With r²SCAN, we obtain for Nb2 O6 Pb1 Sr1 [Fm-3m] a mean atomic volume of 13.3 Å^3/atom. Calculations on LaCo2Ge [R-3m] with vdW-DF yield a Fermi-surface average of v_F of 2.906 10⁵ m/s. With PBEsol, we obtain for a (101)-oriented Co1 Ta2 surface [I4/mcm] (5.7 Å slab) an average nearest-neighbor distance ⟨d_NN⟩ of 2.492 angstrom, a height difference between the highest and lowest nuclei in the film of 4.173 angstrom and a minimum nearest-neighbour distance of 2.433 angstrom. In experiments on MoTe2 (P63/mmc), the ionisation energy is 4.9 eV ((0001) face, photoemission). Calculations on a two-dimensional (2D) nanosheet of hexagonal molybdenum ditelluride (number of layers: 1) with HSE06@PBE yield an ionization energy of 4.94 eV.